Calculated properties

* aqueous [Zr(C6H5O3)(OH)3(H2O)], distorted octahedral, singlet, ligand bound by 1 carbonyl O and 1 phenolic O; ligand, in any protonation state: maltolate: ωB97M-V/SMD//B3LYP-D4 with no outer waters q$_{IAO}$(Zr) 1.71 e, intrinsic atomic orbital charge on the maltolate ligand -0.42 e, mean q$_{IAO}$ per OH ligand -0.48 e, intrinsic atomic orbital (IAO) charge of the aqua ligand 0.15 e, highest IAO charge on any H atom 0.434 e